compound & space group & functional & bulk modulus K [GPa] \\
\hline
LaNiRhZn & R3m, No. 160 & r²SCAN & 73 \\
Y3Co2In & P4/mmm, No. 123 & r²SCAN & 69 \\
K3VO(CO3)(O2)2 & Cm, No. 8 & r²SCAN & 32 \\
Mg2AuGa8 & P4/mmm, No. 123 & r²SCAN & 62 \\
Cd2SiS4 & I-42m & r²SCAN+rVV10 & 39 \\
Sc3Rh4Zn & R-3m, No. 166 & r²SCAN & 157 \\
CrI3 & C2/m & r²SCAN+U+rVV10 & 17 \\
C5H5AgN2O2 & P2_1/c, No. 14 & r²SCAN+rVV10 & 30 \\
K2UBr5 & Pnma & r²SCAN+U & 18 \\
Ti4Ru5Ga & P4/mmm, No. 123 & r²SCAN & 230 \\
C14H10BrNO2 & Cc & r²SCAN+rVV10 & 12 \\
K2Mg5Sn3 & I4/mmm, No. 139 & r²SCAN & 25 \\
AuScGeS3 & Cmcm & r²SCAN & 57 \\
SrIrPdGaSn & P4/nmm, No. 129 & r²SCAN & 102 \\
Rb2W2O7 & P21/c & r²SCAN & 56 \\
rhombohedral Y2Fe17 & - & r²SCAN & 138 \\